P4/mmm FePt(001) on Fd-3m ZnAl2O4(100) by r2SCAN+rVV10 → minimum interfacial distance 1.84 Å, interfacial dipole energy -2.64 eV
R-3m Sb(0001) on P21/m In6S7(100) by r2SCAN+rVV10 → minimum interfacial distance 3.12 Å, interfacial dipole energy -0.332 eV
Y$_2$Ge$_2$O$_7$(001) with a SiO$_2$(001) (P4$_1$2$_1$2) overlayer by r2SCAN+rVV10 → minimum interfacial distance 1.61 Å
Y$_2$O$_3$(110) with a PtTe$_2$(0001) overlayer by r2SCAN+rVV10 → minimum interfacial distance 2.95 Å, interfacial dipole energy 0.655 eV
RbNdO$_2$(10-14) with a Mo(110) overlayer by r2SCAN+rVV10 → minimum interfacial distance 1.99 Å, interfacial dipole energy 3.78 eV
tetragonal BaTiO$_3$(110) with a SrPd$_5$(10-10) overlayer by r2SCAN+rVV10 → minimum interfacial distance 2.15 Å, interfacial dipole energy -0.532 eV
CuPN$_2$(110) with a SrTl(100) overlayer, coincidence cell 3 by r2SCAN+rVV10 → minimum interfacial distance 2.40 Å, interfacial dipole energy -2.63 eV
Im-3m Nb(110) on Fddd Ag2SeO4(011) by r2SCAN+rVV10 → minimum interfacial distance 1.97 Å, interfacial dipole energy -0.800 eV
SiO$_2$(001) (P4$_1$2$_1$2) with an InP(110) overlayer, coincidence cell 3 by r2SCAN+rVV10 → minimum interfacial distance 2.08 Å, interfacial dipole energy -2.46 eV
WSe$_2$(0001) with a Nb$_5$Te$_4$(100) overlayer by r2SCAN+rVV10 → minimum interfacial distance 3.48 Å, interfacial dipole energy -0.134 eV
rhombohedral Al$_2$O$_3$(01-12) with a RuAl(110) overlayer by r2SCAN+rVV10 → minimum interfacial distance 1.98 Å, interfacial dipole energy 0.842 eV
Tl$_2$BeF$_4$(100) with a MoN(11-20) overlayer by r2SCAN+rVV10 → minimum interfacial distance 2.20 Å, interfacial dipole energy 1.10 eV
Ba$_2$MgWO$_6$(111) with an Au(111) overlayer by r2SCAN+rVV10 → minimum interfacial distance 2.75 Å, interfacial dipole energy 1.84 eV
Y$_6$WO$_{12}$(11-20) with a Sr(10-11) overlayer by r2SCAN+rVV10 → minimum interfacial distance 2.32 Å, interfacial dipole energy 1.58 eV
FeS$_2$(100) with a CuTe(001) overlayer by r2SCAN+rVV10 → minimum interfacial distance 3.32 Å, interfacial dipole energy -0.296 eV
AgGaSe$_2$(101) with a Ta(110) overlayer by r2SCAN+rVV10 → minimum interfacial distance 2.56 Å, interfacial dipole energy -0.0785 eV
tetragonal BaTiO$_3$(100) with a Mo(110) overlayer by r2SCAN+rVV10 → minimum interfacial distance 2.16 Å, interfacial dipole energy 0.307 eV
RbO(011) with a Pt(100) overlayer by r2SCAN+rVV10 → minimum interfacial distance 3.26 Å, interfacial dipole energy 4.00 eV
P63/mmc VP(10-10) on P4/nmm Ba2OTe(001) by r2SCAN+rVV10 → minimum interfacial distance 2.99 Å, interfacial dipole energy 1.34 eV
AlGaN$_2$(010) [wurtzite (10-10)] with a Hf(10-10) overlayer by r2SCAN+rVV10 → minimum interfacial distance 2.02 Å, interfacial dipole energy -0.494 eV
P63/mmc Mg(10-11) on P42/mnm FeF2(101) by r2SCAN+rVV10 → minimum interfacial distance 1.93 Å, interfacial dipole energy -0.152 eV
Fm-3m Ag(100) on P-6m2 InSe(0001) by r2SCAN+rVV10 → minimum interfacial distance 2.80 Å, interfacial dipole energy 0.00822 eV
Fm-3m Au(111) on Fm-3m Li2O(111) by r2SCAN+rVV10 → minimum interfacial distance 2.68 Å, interfacial dipole energy 1.69 eV
MgMoO$_4$(110) with a Sr(10-11) overlayer by r2SCAN+rVV10 → minimum interfacial distance 2.32 Å, interfacial dipole energy -0.850 eV
PbS(100) with a PdCu$_3$(100) overlayer by r2SCAN+rVV10 → minimum interfacial distance 2.45 Å, interfacial dipole energy 1.02 eV
tetragonal ZrO$_2$(001) with a Cu(100) overlayer by r2SCAN+rVV10 → minimum interfacial distance 2.10 Å, interfacial dipole energy 0.325 eV
NiTiO$_3$(0001) with a Pt(111) overlayer by r2SCAN+rVV10 → minimum interfacial distance 2.56 Å, interfacial dipole energy 1.14 eV
trigonal SiO$_2$(10-10) with an InPS$_4$(100) overlayer by r2SCAN+rVV10 → minimum interfacial distance 1.56 Å
Cu$_2$HgSiTe$_4$(001) with a Ni$_3$Sn$_4$(001) overlayer by r2SCAN+rVV10 → minimum interfacial distance 2.52 Å, interfacial dipole energy 0.153 eV
SiC$_2$N$_4$(111) with a PrMg(111) overlayer by r2SCAN+rVV10 → minimum interfacial distance 2.32 Å
Fm-3m Cu(100) on Pnma Sr2Ge(001) by r2SCAN+rVV10 → minimum interfacial distance 2.54 Å, interfacial dipole energy 2.39 eV
Cu$_2$HgGeS$_4$(001) with a TaS$_2$(0001) overlayer by r2SCAN+rVV10 → minimum interfacial distance 2.25 Å, interfacial dipole energy 1.00 eV